compound; symmetry; case; method; remark; result
wurtzite GaN; P6_3mc; pair made of a Fe atom occupying a Ga lattice site and H at an interstitial site (Fe_Ga–H_i), lowest-energy configuration for each charge state; DD-r2SCAN; not checked against measurements; "Ω_rel at q = 0 7.6 Å^3; dE_f/dε for biaxial strain in the (001) plane, tension positive, q = 0 -167 meV/%; strain derivative of the defect formation energy for uniaxial stress along [100] (tensile strain positive), charge state 0, minimum over defect orientations -69 meV/%; maximum ∂E_form/∂ε over orientations, uniaxial tension along [100] with lateral relaxation, charge state 0 -31 meV/%"
rhombohedral perovskite LaAlO3; -; pair made of a Mg atom occupying an Al lattice site and H at an interstitial site (Mg_Al–H_i), lowest-energy configuration for each charge state; HSE06; "rough, as the host's stress is far from linear; not checked against measurements"; "Ω_rel at q = 0 10.1 Å^3; dE_f/dε for biaxial strain in the (001) plane, tension positive, q = 0 -233 meV/%; strain derivative of the defect formation energy for uniaxial stress along [100] (tensile strain positive), charge state 0, minimum over defect orientations -78 meV/%; maximum ∂E_form/∂ε over orientations, uniaxial tension along [100] with lateral relaxation, charge state 0 -1 meV/%"
HfO2; Pca2_1; pair made of a N atom occupying an O lattice site and a N atom occupying an O lattice site (N_O–N_O), lowest-energy configuration for each charge state; DD-r2SCAN; not checked against measurements; "V_rel (q = +1, EF = VBM) 5.5 Å^3; relaxation volume in charge state +1 with the Fermi level at the conduction band minimum 7.3 Å^3"
zircon-type HfSiO4; -; Co atom occupying a Hf lattice site (Co_Hf), lowest-energy configuration for each charge state; r2SCAN; not checked against measurements; "V_rel (q = -1, EF = VBM) -2.9 Å^3; relaxation volume in charge state -1 with the Fermi level at the conduction band minimum -6.8 Å^3"
alpha-quartz SiO2; P3221; Ge on Si's site next to S on O's site, in its lowest form at each charge; r2SCAN; not checked against measurements; "Ω_rel at q = 0 24.4 Å^3; dE_f/dε for biaxial strain in the (001) plane, tension positive, q = 0 -103 meV/%; strain derivative of the defect formation energy for uniaxial stress along [100] (tensile strain positive), charge state 0, minimum over defect orientations -74 meV/%; maximum ∂E_form/∂ε over orientations, uniaxial tension along [100] with lateral relaxation, charge state 0 -24 meV/%"
Ni; Fm-3m; Sn-vacancy complex (Sn_Ni–V_Ni), lowest-energy structure on the migration pathway; PBEsol; the same calculation in RPBE missed its lab check; relaxation volume 4.3 Å^3
HfZrO4; Pc; pair made of a N atom occupying an O lattice site and an Y atom occupying a Zr lattice site (N_O–Y_Zr), alloy with ordered site occupancies, energetically preferred defect structure taken separately for each charge; DD-r2SCAN; not checked against measurements; "V_rel (q = +2, EF = VBM) 11.4 Å^3; relaxation volume in charge state +2 with the Fermi level at the conduction band minimum 15.7 Å^3; sensitivity of the defect formation energy to biaxial tensile strain in the (001) plane, charge state +2, electron chemical potential at the VBM -246 meV/%; strain derivative of the defect formation energy under uniaxial tension along [100], charge state +2, Fermi level at the VBM -45 meV/%"
C-type Y2O3; -; pair made of a Ge atom occupying an Y lattice site and a Zr atom occupying an Y lattice site (Ge_Y–Zr_Y), lowest-energy configuration for each charge state; HSE06; not checked against measurements; "V_rel (q = -1, EF = VBM) 1.5 Å^3; relaxation volume in charge state -1 with the Fermi level at the conduction band minimum -3.2 Å^3"
CuAu-type InGaAs2; -; pair made of a Sn atom occupying an In lattice site and a Zn atom occupying a Ga lattice site (Sn_In–Zn_Ga), alloy with ordered site occupancies, energetically preferred defect structure taken separately for each charge; DD-r2SCAN; not checked against measurements; "Ω_rel at q = 0 0.2 Å^3; dE_f/dε for biaxial strain in the (001) plane, tension positive, q = 0 -15 meV/%; ∂E_f/∂ε under uniaxial stress along [100] (tetragonal cell, tensile ε positive), q = 0 -8 meV/%"
wurtzite AlN; P63mc; B on Al's site next to Zr on Al's site, in its lowest form at each charge; r2SCAN; not checked against measurements; "V_rel (q = -1, EF = VBM) 4.9 Å^3; relaxation volume in charge state -1 with the Fermi level at the conduction band minimum -1.9 Å^3; sensitivity of the defect formation energy to biaxial tensile strain in the (001) plane, charge state -1, electron chemical potential at the VBM -270 meV/%; strain sensitivity of the defect formation energy under [100] uniaxial tensile stress, signed minimum over orientations (q = -1, Fermi level at VBM) -141 meV/%; upper limit over orientations of the formation energy vs. tensile strain slope, uniaxial stress along [100], charge -1, Fermi energy at the valence band edge -6 meV/%"
corundum (Al2O3); -; pair made of a Hf atom occupying an Al lattice site and a La atom occupying an Al lattice site (Hf_Al–La_Al), lowest-energy configuration for each charge state; r2SCAN; not checked against measurements; "V_rel (q = -1, EF = VBM) 33.6 Å^3; relaxation volume in charge state -1 with the Fermi level at the conduction band minimum 25.7 Å^3"
sinoite (Si2N2O); -; pair made of a B atom occupying a Si lattice site and an O antisite on the N site (B_Si–O_N), lowest-energy configuration for each charge state; DD-r2SCAN; "the pair may not be bound; not checked against measurements"; "V_rel (q = -2, EF = VBM) 1.8 Å^3; relaxation volume in charge state -2 with the Fermi level at the conduction band minimum -18.4 Å^3; sensitivity of the defect formation energy to biaxial tensile strain in the (001) plane, charge state -2, electron chemical potential at the VBM -172 meV/%; strain derivative of the defect formation energy under uniaxial tension along [100], charge state -2, Fermi level at the VBM -57 meV/%"